| formula | system | theory | remark | Mo Bader charge (ground state) [e] | Bader charge on core-ionised Mo, counting the hole's positive charge [e] | max–min spread in initial-state Mo 3d5/2 chemical shifts among like atoms [eV] |
|---|---|---|---|---|---|---|
| clean Mo(110) | surface Mo atom (bonded to 10 Mo, and to O of the adsorbate; level with the adsorbate-free surface's top heavy atom; one of 2 alike) beside reacted N2O (split into N2 (on Mo) and O (on Mo)), coverage 0.89 per nm² | r2SCAN on r2SCAN+rVV10 geometries | other products may be lower | 0.31 | -0.13 | 0.24 |